Simulation summary

Q: What does DFT (LDA) give for V4InC2As (P-6m2) (remark: doubtful: it includes the strain energy of another functional's geometry)?
A: The formation energy is -0.5 eV per atom.

Task: estimate the DFT (PBEsol) result for tetragonal RePd5Pb intermetallic (P4/mmm).
Answer: formation energy 0.1 eV per atom